formula & space group & functional & remark & result \\
\hline
rock-salt SrO & - & r²SCAN & - & average Bader volume per Sr atom 17.0 Å^3; average Bader volume per O atom 17.3 Å^3 \\
TiSeO$_{3}$F$_{2}$ & P2$_{1}$/c & HSE06 & - & computed min. direct gap 4.46 eV; computed band gap including spin-orbit coupling 4.43 eV \\
Cr-Rh-Cu-In compound CrRh$_{4}$CuIn$_{2}$ & P4/mmm & r²SCAN & - & average Bader volume per Cr atom 10.4 Å^3; average Bader volume per Rh atom 17.2 Å^3; average Bader volume per Cu atom 11.6 Å^3; average Bader volume per In atom 14.0 Å^3 \\
Eu3Ni4Ga4 & I-43m & r²SCAN & metallic, and in good metals electrons carry most of the heat & B/G 2.26; longitudinal sound velocity 4.15 km/s; transverse wave speed c$_{T}$ 2.19 km/s; mean sound speed 2.44 km/s; Debye characteristic temperature 275 K; minimum phonon thermal conductivity 0.68 W/m-K \\